Calculated properties

Σ35 (513)[11-2] symmetric tilt grain boundary in bcc Ta; r²SCAN (remark: may depend on the cell's size); nearest-neighbour Ta–Ta spacing (minimum): 2.60 Å
the gas-phase reaction Ge(EtCp)2 → Ge(EtCp) + EtCp; a collision-limit estimate on ωB97M-V//PBE0-D3(BJ) (remark: not checked against measurements); upper bound on log10(k∞/s⁻¹) at 200 °C: -8.3; upper bound on log10(k∞/s⁻¹) at 300 °C: -3.2; upper bound on log10(k∞/s⁻¹) at 400 °C: 0.4